Computed values

At the r²SCAN level, Er2Ni2Pb (Cmmm) (remark: metallic, and in good metals electrons carry most of the heat) shows a Pugh's ductility index (B/G) of 2.73, a longitudinal wave velocity of 3.41 km/s, a transverse wave speed cT of 1.69 km/s, a mean sound speed of 1.90 km/s, a Debye temperature of 208 K and a minimum phonon thermal conductivity of 0.51 W/(m K).